We ran a mean-field microkinetic model on rev-vdW-DF2 (worse than guessing on published processes) on plasma-free ALD of Rh metal on Rh(111) with RhCl3 and cyclohexa-1,3-diene (doses: 10 Pa for 2 s then 100 Pa for 10 s, with 5 s purges, chd: 1,3-cyclohexadiene) (remark: this model missed its lab check; by-products leave only because the model's crowding weakens their binding; unlimited, CVD-like growth from an endless supply of gas, with solid C favoured; growth may be false, as a reactant would probably just condense) and found that its net Rh growth per cycle (400 °C) is 0.95 atoms/nm².